At the HSE06 level, CrB4 (space group Immm) shows a density of electronic states g(E) within roughly 0.2 eV on either side of the Fermi level of 0.066 states/eV per atom.